DFT results

PdAu4Sn (C2/m, #12), ε_biax = +2.25% in the (010) plane, all other strains zero / optB86b-vdW / near-Fermi-level density of states (DOS, window half-width ≈ 0.2 eV): 0.367 states/eV per atom
H (hydrogen) (I4/mmm, #139) / LDA / average volume per atom: 8 Å³/atom